gaseous Rh(CH3CH(CH3)O)(cod), cod: 1,5-cyclooctadiene | ωB97X-D3(BJ) | dipole moment: 2.11 D
gaseous W((CH3)3CNH)((CH3)3CN)(N(CH3)2)2(NH2) | ωB97X-D3(BJ) | dipole moment: 1.62 D
gaseous Pt(C2H5)(CH3)2I(CO) | ωB97X-D3(BJ) | dipole moment: 4.83 D
gaseous Al2(C6H15OSi)4H2 (C6H15OSi has SMILES CC(C)(C)[Si](C)(C)[O-]), from the crystal with space group Pbcn, 4 formula units per primitive cell | rev-vdW-DF2 | dipole moment: 0.45 D | mean Al-O bond length: 1.802 Å